[DFT (r2SCAN)] BeCl2 (space group I-43m, #217): density = 0.60 g/cc, formation energy ΔEcp relative to the most competing phases = 25 meV/atom, atomization energy per atom = 3.76 eV atom⁻¹ [experiment: BeCl2 (orthorhombic, Ibam): density = 1.9 g/cm³; BeCl2 (phase not stated): cohesive energy = 1058.1 kJ/mol (298 K, standard enthalpy of atomisation)]